Calculations on CdZnSSe in P3m1 with PBE+D3 yield a bulk modulus of 66 GPa.
With PBE+D3(BJ), we obtain for rocksalt RbBr (+2% (001) biaxial strain) a hole mass (harmonic mean over directions) of 1.481 m_e, an energy relative to the unstrained cell of 3.743 meV/atom and a mean in-plane stress, positive in tension of 0.685 GPa.
With PBEsol+D3(BJ), we obtain for Ba2Sb2O5 in P2_1/c (remark: doubtful) a hole mass (harmonic mean over directions) of 1.218 m_e.
Calculations on YAl2P in P6222 with GGA-PBE yield a volume of 20.8 Å³/atom.